First-principles data

LuAg2FeO4 [C2/m]; PBE (remark: doubtful: the gap is so narrow that the bands may be inverted); hole mass (harmonic mean over directions): 1.904 m_e
Zn2SnO4 [Pbam], +1% biaxial strain in the (001) plane; r2SCAN (remark: doubtful); hole mass (harmonic mean over directions): 2.298 m_e
GaAlO3 [P2_1], -0.75% uniaxial strain along [100]; PBE (remark: doubtful); hole mass (harmonic mean over directions): 3.617 m_e
zinc-blende CdTe; LDA; hole mass (harmonic mean over directions): 0.123 m_e; vs experiment: hole mass = 0.75 m_e (zincblende)
ordered Zr0.75Ti0.25O2 [Amm2], -1% uniaxial strain along [100]; PBE (remark: doubtful); hole mass (harmonic mean over directions): 1.877 m_e
InGa4AlN6 [P3m1], -3% uniaxial strain along [0001], other dimensions held; MS2; hole mass (harmonic mean over directions): 0.658 m_e
BaPbTi2O6 [P4/mmm]; PBE (remark: doubtful); hole mass (harmonic mean over directions): 1.504 m_e
SrCa2F6 [P-3m1]; PBEsol; hole mass (harmonic mean over directions): 2.243 m_e; shear modulus (Hill average): 37.63 GPa; Young's modulus (Hill average): 97.74 GPa; elastic constant C11: 126.4 GPa; elastic constant C12: 55.61 GPa
Sc2AlGaN4 [P3m1], -3.6% uniaxial strain along [1-100], other dimensions held; PBEsol; hole mass (harmonic mean over directions): 4.934 m_e; energy relative to the unstrained cell: 14.09 meV/atom; uniaxial stress, positive in tension: -9.944 GPa
CsLiNiF6 [F-43m]; PBE+U (remark: doubtful); hole mass (harmonic mean over directions): 6.471 m_e
ScGa2AlO6 [R3], +1.2% shear strain between [11-20] and [1-100]; revPBE (remark: doubtful); hole mass (harmonic mean over directions): 2.165 m_e
SnGe2SiO8 [Pm]; PBEsol; hole mass (harmonic mean over directions): 1.345 m_e
Cu2InGaO4 [P-3m1]; r2SCAN+D3(BJ) (remark: doubtful); hole mass (harmonic mean over directions): 3.074 m_e
spinel Ge3N4; PBE (remark: doubtful); hole mass (harmonic mean over directions): 0.946 m_e
YSc2InN4 [Pmm2], -1% biaxial strain in the (001) plane; rSCAN; hole mass (harmonic mean over directions): 0.468 m_e; energy relative to the unstrained cell: 3.592 meV/atom; mean in-plane stress, positive in tension: -4.334 GPa
SnWO5 [Pm], +5.4% shear strain between [100] and [010]; PBE (remark: doubtful: the cells may differ in a second way, such as a distortion that only some of them made, so their differences needn't come from the stated change); hole mass (harmonic mean over directions): 2.268 m_e; energy relative to the unstrained cell: 5.049 meV/atom
ordered SnS1.5Se0.5 [Imm2], +2.4% uniaxial strain along [100]; PBEsol (remark: doubtful); hole mass (harmonic mean over directions): 1.249 m_e
MgHg3Ge2Se8 [C2], +1.6% biaxial strain in the (001) plane, other dimensions held; r2SCAN; hole mass (harmonic mean over directions): 0.314 m_e
HgZn3S3Se [P3m1]; PBE; hole mass (harmonic mean over directions): 0.303 m_e; shear modulus (Hill average): 25.40 GPa; Young's modulus (Hill average): 66.73 GPa; elastic constant C11: 92.17 GPa; elastic constant C12: 44.15 GPa
Pb4Zr2Sb2O13 [Imm2], -3.6% uniaxial strain along [100]; PBEsol (remark: doubtful); hole mass (harmonic mean over directions): 1.036 m_e
HfZr2GeO8 [P-4m2]; PBEsol; hole mass (harmonic mean over directions): 1.314 m_e
HfSSe [C2/m], +2.4% shear strain between [010] and [100]; PBE+D3(BJ); hole mass (harmonic mean over directions): 0.287 m_e; energy relative to the unstrained cell: 0.711 meV/atom; shear stress: 0.431 GPa
zhangpeishanite (BaFCl), at 1 GPa; PBEsol+D3; hole mass (harmonic mean over directions): 1.361 m_e
InSc2GaN4 [I-4m2], +1.5% shear strain between [100] and [001]; PBE (remark: doubtful); hole mass (harmonic mean over directions): 0.767 m_e